{"formula": "baddeleyite-type hafnia", "case": "indium substitutional on hafnium next to a fluorine substitutional on oxygen (In(Hf)–F(O)), in its lowest form at each charge", "xc": "DD-r2SCAN", "remark": "its two charges lie on unlike sites or axes; not checked against measurements", "transition level above valence band (0/-2) [eV]": 5.83, "pressure coefficient of the transition level's height above the valence band (0/-2) [meV/GPa]": 20, "pressure coefficient of the transition level's depth below the conduction band (0/-2) [meV/GPa]": -13}